First-principles data

| compound | case | functional | remark | ΔE_TS (vs. separated reactants) [eV] | activation energy from the adsorbed state [eV] | ΔE_TS = E_TS(with inhibitor) − E_TS(without inhibitor), best site on each surface [eV] |
|---|---|---|---|---|---|---|
| amorphous SiO2 with 4.1 OH per nm² | reaction MoOF4 → MoOF3* + F* at a full inhibitor layer of (dimethylamino)trimethylsilane (bound by SiMe3(NMe2) + H* → SiC3H9* + C2H7N; 2.8 per nm²), less one molecule per cell,, 1.45 nm² cell | ωB97M-V//r2SCAN+rVV10 | not checked against measurements; an unconfirmed saddle; one patch of a glass that a learned potential made; the slab has a lower form | 0.09 | 0.91 | 0.32 |